First-principles data

tetragonal In4Ni15Zr in P4/mmm was studied in r2SCAN, where its In 5p orbital occupancy per atom equals 2.5 and its mean energy of the filled indium 5p states measured from the Fermi level equals -4.04 eV.
cubic Fe4PtV in F-43m was studied in r2SCAN, where its V 3d orbital occupancy per atom equals 3.9, its mean energy of the filled vanadium 3d states measured from the Fermi level equals -1.81 eV, its Fe 3d orbital occupancy per atom equals 6.8, its mean energy of the filled iron 3d states measured from the Fermi level equals -2.66 eV, its Pt 5d orbital occupancy per atom equals 9.0 and its mean energy of the filled platinum 5d states measured from the Fermi level equals -3.66 eV.
Within r2SCAN, Na2Lu2B2TeO10 in P21/c is found to have a Lu 5d orbital occupancy per atom of 1.2, a DOS-weighted average of E − E_VBM over occupied Lu 5d states of -2.88 eV, a Lu 4f orbital occupancy per atom of 14, a DOS-weighted average of E − E_VBM over occupied Lu 4f states of -1.45 eV, a B 2p orbital occupancy per atom of 1.0 and a DOS-weighted average of E − E_VBM over occupied B 2p states of -4.20 eV.
tetragonal Au4InZr5 in P4/mmm was studied in r2SCAN, where its Zr 4d orbital occupancy per atom equals 3.1, its mean energy of the filled zirconium 4d states measured from the Fermi level equals -2.00 eV, its Au 5d orbital occupancy per atom equals 9.5, its mean energy of the filled gold 5d states measured from the Fermi level equals -5.16 eV, its In 5s orbital occupancy per atom equals 1.1 and its mean energy of the filled indium 5s states measured from the Fermi level equals -6.13 eV.